[r2SCAN meta-GGA] CuAlSi₂N₄ in I4̄, (110) surface plane: surface energy σ = 3.17 J m⁻²
[r2SCAN meta-GGA] InAlP₂ in Pna2₁, (010) surface plane: surface energy σ = 0.79 J m⁻²
[r2SCAN meta-GGA] Ni₆IrZn₃Ga₂ in P1, (021̄) surface plane, spin polarization neglected: surface energy σ = 1.68 J m⁻²
[r2SCAN meta-GGA] Zr₈N₉ in P6₃/mmc, (0001) surface plane: surface energy σ = 0.43 J m⁻²
[r2SCAN meta-GGA] MgZn₃O₄ in P4̄3m, (100) surface plane: surface energy σ = 1.87 J m⁻²
[r2SCAN meta-GGA] Ba₄SiTe₂ in I4̄2d, (100) surface plane: surface energy σ = 0.46 J m⁻²
[r2SCAN meta-GGA] TiMnCo in Imma, (013) surface plane: surface energy σ = 2.35 J m⁻²
[r2SCAN meta-GGA] BaLaAlSnO₆ in F4̄3m, (210) surface plane: surface energy σ = 1.38 J m⁻²